DFT results

Crystal  Space group  Case  Functional  Remark  Result
Al3As4In  No. 215  arsenic vacancy defect  r2SCAN with HSE06 band edges  -  (-/2-) CTL above the VBM 1.76 eV; (-/2-) CTL below the CBM 0.42 eV; (2-/3-) CTL above the VBM 1.89 eV; (2-/3-) CTL below the CBM 0.29 eV
InLa3O6  No. 36  oxygen vacancy defect, 8b position, fractional coordinates 0.16, 0.01, 0.27  HSE  further charges may be stable  (2+/+) CTL above the VBM 3.54 eV; (2+/+) CTL below the CBM 0.74 eV; (+/0) CTL above the VBM 3.63 eV; (+/0) CTL below the CBM 0.65 eV
BiInS3  No. 11  hydrogen at an interstitial site, at the defect's most favorable μ limit  r2SCAN+rVV10 with HSE06 band edges  -  energy of formation for net charge +1 with the electron chemical potential at the VBM -0.14 eV; energy of formation for net charge -1 with the electron chemical potential at the VBM 3.25 eV
dibarium trisilicate  No. 14  phosphorus incorporated on the silicon sublattice, Wyck. 4e, frac. coords 0.15 0.18 0.39, defect's lowest-energy growth limit  r2SCAN with HSE06 band edges  further charges may be stable  energy of formation for net charge +1 with the electron chemical potential at the VBM -3.00 eV; energy of formation for net charge -1 with the electron chemical potential at the VBM 6.80 eV